We ran MACE-MPA-0 (machine-learned potential) on P substituting for C in Si4CGe3 in Amm2 (1 in 4) and found that its ΔE$_{sub}$ is -2.12 eV.
We ran MACE-MPA-0 (machine-learned potential) on an Al-for-Ni substitution (site 2 of 2) in IrPtNi$_2$Si$_4$ in Pm (1 in every 8 substituted) and found that its ΔE$_{sub}$ is 1.11 eV.
We ran rSCAN on a Bi-for-Se substitution in 1T-PtSe$_2$ (+1.6% (0001) epitaxial strain, dopant fraction 1/18) (remark: doubtful: it includes the strain energy of another functional's geometry) and found that its ΔE$_{sub}$ is 0.08 eV.
We ran PBE+D3(BJ) on Sb substituting for Mo in MoVS4 in P-6m2 (1 in 4) and found that its ΔE$_{sub}$ is 5.41 eV.
We ran SevenNet-0 (machine-learned potential) on a Ti-for-Mo substitution in LiMoC$_2$ in R-3m (1 in every 7 substituted) and found that its ΔE$_{sub}$ is -1.23 eV.
We ran DFT-PBE on a K-for-Cs substitution in CsMn$_2$P$_2$ in I4/mmm (1 in every 5 substituted) (remark: doubtful: it includes the strain energy of another functional's geometry) and found that its ΔE$_{sub}$ is 0.23 eV.
We ran PET-OMat-S (machine-learned potential) on a Cd-for-Ag substitution in RuNiAgAl$_2$ in I4mm (1 in every 5 substituted) and found that its ΔE$_{sub}$ is -0.03 eV.
We ran DFT (LDA) on an Al-for-Zr substitution (next to 3 S and 3 Se) in ZrSSe in P1 (1 in every 12 substituted) (remark: doubtful: it includes the strain energy of another functional's geometry) and found that its ΔE$_{sub}$ is 2.77 eV.
When a Ge-for-Al substitution (site 4 of 4) in Al$_4$Se$_3$S in P3m1 (1 in every 16 substituted) is calculated with PBE+D3(BJ), the ΔE$_{sub}$ is 1.54 eV.
We ran MACE-MPA-0 (machine-learned potential) on a Cl-for-O substitution (site 2 of 4) in Sr$_3$Hf$_2$TaO$_9$ in P4/mmm (1 in every 18 substituted) and found that its ΔE$_{sub}$ is 4.63 eV.
When a Ni-for-Co substitution in LaCoCuSi$_2$ in I-4m2 (1 in every 5 substituted) is calculated with DFT (LDA) (remark: doubtful: it includes the strain energy of another functional's geometry), the ΔE$_{sub}$ is -0.41 eV.
When a Sn-for-Hf substitution in HfMoCN in P3m1 (1 in every 9 substituted) is calculated with DFT (r2SCAN) (remark: doubtful), the ΔE$_{sub}$ is 3.98 eV.
We ran DFT-PBEsol on a S-for-N substitution (site 3 of 4) in WMoN$_2$ in P3m1 (1 in every 16 substituted) and found that its ΔE$_{sub}$ is 1.90 eV.
We ran DFT-PBE on P substituting for S in galena (PbS) in Fm-3m (1 in 16) and found that its ΔE$_{sub}$ is 1.82 eV.
When a P-for-Se substitution in K$_2$Se in I4/mmm (+1.5% (001) epitaxial strain, dopant fraction 1/8) is calculated with MACE-MPA-0 (machine-learned potential) (remark: doubtful), the ΔE$_{sub}$ is 2.78 eV.
When a Cl-for-S substitution in InGaSSe in Cm (1 in every 9 substituted) is calculated with rSCAN (remark: doubtful: it includes the strain energy of another functional's geometry), the ΔE$_{sub}$ is 0.94 eV.
When Se substituting for As in B6As in R-3m (1 in 4) is calculated with DFT-PBE (remark: doubtful: it includes the strain energy of another functional's geometry), the ΔE$_{sub}$ is 1.51 eV.
We ran MACE-MPA-0 (machine-learned potential) on a Bi-for-Sn substitution in CdSnP$_2$ in R3m (1 in every 7 substituted) and found that its ΔE$_{sub}$ is 0.53 eV.
When Zn substituting for Al in Sc2AlN3 in P-3m1 (1 in 4) is calculated with MACE-MPA-0 (machine-learned potential), the ΔE$_{sub}$ is 3.23 eV.
When a Bi-for-Si substitution (site 4 of 4) in SnSi$_4$Ge$_5$ in Cm (1 in every 12 substituted) is calculated with optB88-vdW (remark: doubtful: it includes the strain energy of another functional's geometry), the ΔE$_{sub}$ is 1.14 eV.
When an I-for-Se substitution (site 1 of 3) in Hf$_2$ZrSe$_6$ in P-3m1 (1 in every 24 substituted) is calculated with MACE-MPA-0+D3(BJ) (machine-learned potential), the ΔE$_{sub}$ is 0.07 eV.
We ran PET-OMat-S (machine-learned potential) on a Sb-for-Si substitution in GeSiO$_4$ in I-4 (1 in every 5 substituted) and found that its ΔE$_{sub}$ is 5.90 eV.
When an Al-for-Ge substitution in Sn$_2$GeSiO$_8$ in P2 (1 in every 4 substituted) is calculated with MACE-MPA-0 (machine-learned potential), the ΔE$_{sub}$ is -2.97 eV.
When an As-for-S substitution in Ga$_4$Se$_3$S in P3m1 (1 in every 4 substituted) is calculated with MACE-MPA-0+D3(BJ) (machine-learned potential), the ΔE$_{sub}$ is 1.46 eV.
When a Ga-for-Al substitution in alpha2-Ti$_3$Al (1 in every 6 substituted) is calculated with SevenNet-l3i5 (machine-learned potential), the ΔE$_{sub}$ is -0.15 eV.
When Sn substituting for Al (site 1 of 2) in InAl2P3 in P3m1 (1 in 8) is calculated with MACE-MPA-0 (machine-learned potential), the ΔE$_{sub}$ is 1.41 eV.
When Sn substituting for Mo (site 2 of 2) in delta-MoN in P63mc (1 in 16) is calculated with r2SCAN+rVV10, the ΔE$_{sub}$ is 4.94 eV.
We ran PBE+D3(BJ) on a Nb-for-Mo substitution in WMoS$_4$ in Pmma (1 in every 4 substituted) and found that its ΔE$_{sub}$ is -0.47 eV.
We ran DFT-PBE on an O-for-N substitution (site 4 of 6) in In$_5$AlN$_6$ in P3m1 (1 in every 24 substituted) (remark: doubtful) and found that its ΔE$_{sub}$ is -2.48 eV.
We ran r2SCAN+D3(BJ) on a Cl-for-S substitution (site 1 of 5) in Hf$_3$S$_5$Se in P3m1 (1 in every 20 substituted) and found that its ΔE$_{sub}$ is 0.13 eV.
When Al substituting for In (site 1 of 2) in InGa2N3 in Cm (1 in 4) is calculated with PET-OMat-S (machine-learned potential), the ΔE$_{sub}$ is -2.92 eV.
We ran DFT-PBE on Sn substituting for Sb in pyrargyrite (Ag3SbS3) in R3c (1 in 6) and found that its ΔE$_{sub}$ is 0.10 eV.